Calculated properties

Q: What does B3LYP-D4/C-PCM give for the intermediate in the aqueous cleavage of the Cd-S bond of Cd(OH)(H2O)2-SH (a cluster model of CdS) by HF (3 further explicit waters, etchant at 1 mol/L, a path on which the metal first binds the new group; at this point: with the bond whole and a new group other than water on the metal)?
A: The Cd-S distance (bond to the leaving group) is 2.436 Å, the Cd-F distance (new bond) is 2.218 Å and the angle between the new bond and the bond to the leaving group is 124 degrees.